First-principles data

When Ag₈GaAl₂ (space group C2/m, no. 12) is calculated with r2SCAN, the absorption of a small sphere in water (400 to 700 nm) is 19 μm²/μm³ and the absorption of a small sphere in water (700 to 1350 nm) is 2.3 μm²/μm³.